Simulation summary

Task: estimate the BEEF-vdW result for a neutral tantalum-site vacancy (6-fold site) in MoTa$_{5}$N$_{6}$ (P31m, no. 157) (36-atom supercell).
Answer: density of states within about 0.4 eV of the Fermi level 0.180 states/eV per atom

Task: estimate the r2SCAN+D3(BJ) result for a neutral molybdenum-site vacancy in Al$_{6}$MoZr (P4/mmm, no. 123) (32-atom supercell).
Answer: density of states within about 0.4 eV of the Fermi level 0.250 states/eV per atom

Q: What does GGA-PBEsol give for tin-site arsenic in Sn$_{2}$Al$_{4}$Ca$_{3}$ (P31m, no. 157) (1/6 substitution)?
A: The density of states within about 0.4 eV of the Fermi level is 0.348 states/eV per atom.

Task: estimate the r2SCAN meta-GGA result for Ca substituting for Ba in BaYCu2Ge2 (P-3m1) (1 in 4).
Answer: density of states within about 0.4 eV of the Fermi level 0.445 states/eV per atom

Q: What does HISS give for aluminum-site chromium in Al$_{2}$Ti$_{5}$C$_{3}$ (R$\bar{3}$m, no. 166) (1/8 substitution)?
A: The density of states within about 0.4 eV of the Fermi level is 0.274 states/eV per atom, the spin polarisation near the Fermi level is 1.97 %, the net spin moment of the cell is 3.65 μB and the largest spin moment on one atom is 4.077 μB.

Q: What does TM give for Cu$_{6}$CdMg$_{3}$Si$_{2}$ (P3m1, no. 156) (remark: doubtful)?
A: The density of states within about 0.4 eV of the Fermi level is 0.224 states/eV per atom.

Q: What does GAM give for the neutral copper self-interstitial in CuRh$_{2}$Sr$_{3}$ (R$\bar{3}$c, no. 167) (24-atom supercell)?
A: The density of states within about 0.4 eV of the Fermi level is 0.654 states/eV per atom.

Q: What does r2SCAN meta-GGA give for P substituting for Te (next to 3 Cr and 1 Mn) in Cr3Mn3Te8 (R-3m) (1 in 16)?
A: The density of states within about 0.4 eV of the Fermi level is 0.232 states/eV per atom, the spin polarisation near the Fermi level is 99.15 %, the net spin moment of the cell is 45 μB and the largest spin moment on one atom is 4.381 μB.

Q: What does WC give for aluminum-site tin (next to 2 Ni and 6 Ru) in Al$_{7}$NiRu$_{6}$ (R$\bar{3}$, no. 148) (1/14 substitution)?
A: The density of states within about 0.4 eV of the Fermi level is 0.661 states/eV per atom.

Task: estimate the r2SCAN meta-GGA result for tellurium-site niobium (site 2 of 2) in Ag$_{2}$Te$_{2}$O$_{7}$ (Imma, no. 74) (1/8 substitution).
Answer: density of states within about 0.4 eV of the Fermi level 0.330 states/eV per atom

Q: What does TM give for a neutral palladium-site vacancy in BiAuPdPt (F$\bar{4}$3m, no. 216) (32-atom supercell) (remark: doubtful)?
A: The density of states within about 0.4 eV of the Fermi level is 0.392 states/eV per atom.

Task: estimate the HSE06 hybrid DFT result for a neutral gallium-site vacancy in Ga$_{2}$InTi$_{5}$ (I4/mcm, no. 140) (32-atom supercell).
Answer: density of states within about 0.4 eV of the Fermi level 0.692 states/eV per atom